Computed values

Within LAK on r2SCAN geometries, an In atom (bonded to 5 O; 3.82 Å from the defect) at an O vacancy (charge +2; the missing O was bonded to 3 In; nearest metals In at 1.9 Å, In at 2.2 Å, In at 2.6 Å, In at 3.5 Å and In at 3.7 Å) in amorphous 10:1:1 indium-gallium-zinc oxide (remark: such values missed their lab check, which had only other elements; a learned potential made the glass; the structure isn't a minimum in HSE06; includes a lasting rearrangement of the glass) is found to have a C_Q(¹¹⁵In) of -216 MHz.

F on O's site next to interstitial H in theta-Al2O3 (space group C2/m) (charge 0, at a 3-fold site of O, C1 symmetry, atom: the defect's H, with 2 Al as neighbours) was studied in r²SCAN, where its highest single-atom vibrational wavenumber with all other atoms frozen equals 1983 cm-1, its second-highest vibrational wavenumber from the single-atom partial Hessian (all other atoms frozen) equals 1677 cm-1 and its ν̃_E (softest axis, all other atoms fixed) equals 1180 cm-1.

Within r2SCAN+rVV10, a free-standing HfO2 slab (parent phase: polar orthorhombic Pca21, orientation: (001), cation layers: 6) ([001] polar axis, two-sided NH3 adsorption, 1 per side per 26 Å² cell, sides defined by the as-cut polarization) (remark: not checked against measurements; the film left that phase as it relaxed, and what it became depends on the search) is found to have an interlayer spacing between cation layers 1 and 2 (numbered from the positively polarized surface) of 2.262 angstrom, an interlayer spacing between cation layers 2 and 3 (numbered from the positively polarized surface) of 2.824 angstrom, an interlayer spacing between cation layers 3 and 4 (numbered from the positively polarized surface) of 2.288 angstrom, an interlayer spacing between cation layers 4 and 5 (numbered from the positively polarized surface) of 2.825 angstrom and an interlayer spacing between cation layers 5 and 6 (numbered from the positively polarized surface) of 2.262 angstrom.

the gas-phase dissociation AlMe3(OMe2) → AlMe2(OMe2) + CH3 was studied in CCSD(T)//ωB97X-D3(BJ) (remark: not checked against measurements), where its dissociation energy at 0 K equals 3.68 eV.